Calculated properties

unpassivated GaP(110) surface, etch step (*Br)2(*PH)GaBr → the surface without it + GaBr3(g) (GaBr3 leaving; once the site has reacted with 3 HBr), 1.25 nm² cell by HSE06-D3(BJ)//r²SCAN+rVV10 (remark: not checked against measurements; no saddle was found) => activation barrier 1.84 eV
otherwise hydrogen-covered germanium (001)-(2×1) surface, reaction SnH3* + H* → SnH2* + H2(g) (elimination from an adsorbed fragment; the group's H leaves with the other site's H) at the two atoms of one dimer (Ge-SnH3 and Ge-H), 2.56 nm² cell by rev-vdW-DF2//r²SCAN+rVV10 (remark: not checked against measurements) => activation barrier 1.27 eV
clean InAs (110), reaction H2S(g) → SH* + H* (dissociative adsorption; SH goes to the In atom and H to the As atom) at two bonded surface atoms (bare In and bare As), 1.57 nm² cell by rev-vdW-DF2//r²SCAN+rVV10 (remark: r2SCAN+rVV10 missed its lab check on barriers) => activation barrier (from the adsorbed state) 0.98 eV, transition-state energy (relative to the separated reactants) 0.29 eV, reverse barrier 0.97 eV
silicon (100) surface in the 2×1 reconstruction with one chlorine atom at each end of every dimer, etch step Cl(g) → Cl (on the site's own Si), with the surface's Ge-Si parted (the first reaction of Cl• near the Si-Si back bond of (*Ge)(*Si)SiCl2; once the site has reacted with 1 Cl2; Ge in place of one of the site's Si neighbours), 1.18 nm² cell by HSE06-D3(BJ)//r²SCAN+rVV10 with a ωB97M-V cluster correction (remark: r2SCAN+rVV10 missed its lab check on barriers; another bond may react more easily; includes the strain of a crowded layer; its electronic state is in doubt; semilocal DFT tends to lower or remove radicals' barriers) => activation barrier (from the adsorbed state) 0.07 eV, reverse barrier 2.62 eV
otherwise H-covered diamond(001)-2×1, reaction F* + H* → HF(g) (recombinative desorption) at the two atoms of one dimer (C-F and C-H), 1.01 nm² cell by rev-vdW-DF2//r²SCAN+rVV10 (remark: r2SCAN+rVV10 missed its lab check on barriers) => activation barrier 3.19 eV, reverse barrier (from the adsorbed products) 0.70 eV
α-cristobalite SiO2(101) surface with 4.9 single silanols/nm², etch step (*NH)2(*O)SiF + HF(g) + HF(g) → (*NH)2SiF2 + *OH + HF(g) (HF breaking the Si-O back bond, with a second HF as the proton's relay; NH in place of two of the site's O neighbours), 1.63 nm² cell by HSE06-D3(BJ)//r²SCAN+rVV10 with a CCSD(T) cluster correction (remark: r2SCAN+rVV10 missed its lab check on barriers; a higher saddle may lie on the way; the saddle covers only a later part of the step) => activation barrier (from the adsorbed state) 2.26 eV, transition-state energy (relative to the separated reactants) 0.98 eV
bare GaSb(110), etch step *GaF + HF(g) → *GaF-F + H (on 1 Sb), where F is shared with Ga (HF splitting its H-F bond; once the site has reacted with 1 HF), 1.58 nm² cell by rev-vdW-DF2//r²SCAN+rVV10 (remark: not checked against measurements) => activation barrier (from the adsorbed state) 0.71 eV, transition-state energy (relative to the separated reactants) -0.02 eV, reverse barrier 0.30 eV
bare W(110), reaction OH* → O* + H* (ligand's decomposition on a metal; following H2O → OH* + H), 1.13 nm² cell by r²SCAN+rVV10 (remark: not checked against measurements) => activation barrier 0.56 eV, reverse barrier 1.89 eV
β-Si3N4(0001) with 6.0 NH2 and 6.0 NH per nm², reaction Ga-N-H* + TiCl4 → Ga-N-TiCl3* + HCl (next cycle's ligand exchange; following N-H* + GaMe3 → N-GaMe2* + CH4 and then N-GaMe2* + NH3 → N-GaMe(NH2)* + CH4 and then N-GaMe(NH2)* + NH3 → N-Ga(NH2)2* + CH4; the grafted Ga is bonded to one N and one NH2 of the surface), 1.50 nm² cell by RPBE//r²SCAN+rVV10 (remark: r2SCAN+rVV10 missed its lab check on barriers; a higher saddle may lie on the way) => activation barrier (from the adsorbed state) 0.88 eV, transition-state energy (relative to the separated reactants) -0.01 eV, reverse barrier (from the adsorbed products) 0.17 eV
otherwise clean Si(001)-2×1 with rebonded SB steps, reaction Cl* + H* → HCl(g) (recombinative desorption) at the two atoms of the upper terrace's last dimer (Ge-Cl and Ge-H), 4.73 nm² cell by rev-vdW-DF2//r²SCAN+rVV10 (remark: r2SCAN+rVV10 missed its lab check on barriers; a structure isn't fully relaxed; the saddle may be that of another motion; the steps were kept buckled, though a level form with spins is lower in some methods) => activation barrier 1.53 eV, reverse barrier (from the adsorbed products) 0.11 eV, overall barrier (largest rise from any state to a later one, desorption included) 1.60 eV
β-Ga2O3(010) carrying OH groups at 5.8 per nm² terminal and 5.8 per nm² bridging, reaction O-H* + ZnEt2 → O-ZnEt* + C2H6 (first ligand exchange), 1.37 nm² cell by HSE06-D3(BJ)//r²SCAN+rVV10 (remark: r2SCAN+rVV10 missed its lab check on barriers) => activation barrier (from the adsorbed state) 0.40 eV, transition-state energy (relative to the separated reactants) -0.52 eV, reverse barrier (from the adsorbed products) 1.90 eV, overall barrier (largest rise from any state to a later one, desorption included) 0.40 eV
hydroxylated α-Al2O3 (0001) with a bridging OH density of 15.3 nm⁻², reaction O-H* + SiMe(OMe)3 → O-SiMe(OMe)2* + MeOH (first ligand exchange), 1.37 nm² cell by rev-vdW-DF2//r²SCAN+rVV10 (remark: r2SCAN+rVV10 missed its lab check on barriers; the saddle may be that of another motion) => activation barrier (from the adsorbed state) 0.86 eV, transition-state energy (relative to the separated reactants) 0.04 eV, reverse barrier (from the adsorbed products) 1.02 eV, overall barrier (largest rise from any state to a later one, desorption included) 0.86 eV
otherwise hydrogen-covered (11-20) face of 4H-SiC, reaction CH3Cl(g) → CH3* + Cl* (dissociative adsorption; CH3 goes to the C atom and Cl to the Si atom) at two bonded surface atoms (bare Si and bare C), 1.07 nm² cell by HSE06-D3(BJ)//r²SCAN+rVV10 (remark: r2SCAN+rVV10 missed its lab check on barriers; its electronic state is in doubt) => activation barrier (from the adsorbed state) 0.98 eV, transition-state energy (relative to the separated reactants) 0.19 eV, reverse barrier 3.94 eV
MgF2(110) facet, ligand transfer F* + AlCl(CH3)2 → CH3* + AlFCl(CH3), which hands CH3 to a top Mg atom (originally bonded to 5 F), 1.58 nm² cell by rev-vdW-DF2//r²SCAN+rVV10 (remark: r2SCAN+rVV10 missed its lab check on barriers; a higher saddle may lie on the way; a lower path may exist; the barrier may be largely the molecule's release from another site; the saddle may be that of another motion) => activation barrier (from the adsorbed state) 1.63 eV, transition-state energy (relative to the separated reactants) -0.06 eV, reverse barrier (from the adsorbed products) 0.36 eV
bare m-WO3(001) surface, etch step CHF3(g) → CHF2 (on 1 O) + F (on 1 W) (CHF3 breaking its C-F bond), 1.08 nm² cell by RPBE//r²SCAN+rVV10 (remark: not checked against measurements; a lower path may exist) => activation barrier (from the adsorbed state) 1.93 eV, transition-state energy (relative to the separated reactants) 2.15 eV, reverse barrier 1.62 eV, overall barrier (largest rise from any state to a later one) 2.15 eV
fluorinated bixbyite Y2O3(111) at 9.3 F/nm², etch step *YF3 + *O + HF(g) + HF(g) → *YF3-F + *O-H + HF(g) (HF splitting its H-F bond over YF3 and O, with a second HF as the proton's relay), 1.94 nm² cell by HSE06-D3(BJ)//r²SCAN+rVV10 (remark: not checked against measurements; the surface has many forms, and lower ones may exist) => activation barrier (from the adsorbed state) 0.98 eV, transition-state energy (relative to the separated reactants) -0.36 eV, reverse barrier (from the adsorbed products) 0.58 eV